First-principles data

At the DFT (LDA) level, ordered Mg0.5Cd0.25Zn0.25O in No. 115 (+1% biaxial strain in the (001) plane) shows a calculated minimum vertical band gap of 1.456 eV.
At the MACE-MPA-0 (machine-learned potential) level, Hg3SSe2 in No. 156 (on the lattice of Cd3SSe2) (remark: without LO-TO splitting) shows a highest Γ-point phonon frequency of 250 cm^-1.
According to DFT-HSE06, HgCuAgGeSe4 in No. 82 (-0.5% biaxial strain in the (100) plane) has a calculated energy band gap of 0.41 eV.
According to DFT (LDA), GeSi4C5 in Cm (remark: doubtful: it includes the strain energy of another functional's geometry) has a ΔH_f of 0.63 eV per atom.
At the r2SCAN+rVV10 level, GaAuSrBa in No. 160 (on the lattice of BaSrIrGa) shows a DOS near E_F (about ±0.2 eV) of 0.848 states/eV per atom and a mean Fermi speed of 3.027 10⁵ m/s.
According to DFT-PBEsol, Y2Pd2O5 in P42/m has a volume per atom of 12.2 A^3/atom.
According to WC, IrOsSrSe6 in No. 149 has a calculated energy band gap of 0.00 eV.
According to DFT-PBEsol, ordered Cd0.75Hg0.25Te in No. 115 has a Hill shear modulus of 14.08 GPa, a Young's modulus (Voigt–Reuss–Hill average) of 37.97 GPa, an elastic stiffness constant C11 of 64.83 GPa, an elastic stiffness constant C12 of 24.75 GPa and an elastic stiffness constant C13 of 36.03 GPa.
At the PBEsol+DMFT level, NiPb2F6 in No. 147 (on the lattice of Sn2NiF6) shows a largest local d moment surviving at long times in the paramagnet of 1.934 μB and a maximum instantaneous local moment of a d shell of 1.951 μB.
According to WC, L12 Pt3Ag in Pm-3m (-1.6% uniaxial strain along [001]) has a mean Fermi speed of 4.208 10⁵ m/s.
According to rSCAN, L12 ZrPt3 in Pm-3m has a DOS near E_F (about ±0.2 eV) of 0.172 states/eV per atom and a mean Fermi speed of 3.814 10⁵ m/s.
According to DFT-PBEsol, Rh2NbW5 in No. 115 has a DOS near E_F (about ±0.2 eV) of 1.192 states/eV per atom, a Hill shear modulus of 121.2 GPa, a Young's modulus (Voigt–Reuss–Hill average) of 319.9 GPa, an elastic stiffness constant C11 of 580.9 GPa, an elastic stiffness constant C12 of 160.2 GPa and an elastic stiffness constant C13 of 159.4 GPa.
According to r2SCAN-L, Hf3B4 in No. 71 has a volume per atom of 11.6 A^3/atom.
According to DFT-PBEsol, InZn2KSe4 in No. 23 has a ΔH_f of -0.61 eV per atom.
When ZnTl2F4 (I4/mmm) is measured, a = 4.105, c = 14.1 Å (K2NiF4 type). At the DFT-r2SCAN level, ZnTl2F4 in No. 139 shows a ρ_calc of 7.807 g/cm³, an average nearest-neighbour interatomic distance of 2.268 Å, a lattice parameter a of 4.101 Å, a c lattice constant of 13.91 Å and an average distance from the Tl site to its 9 nearest neighbors of 2.905 Å.
At the DFT (LDA) level, NbN in No. 189 shows a DOS near E_F (about ±0.4 eV) of 0.173 states/eV per atom.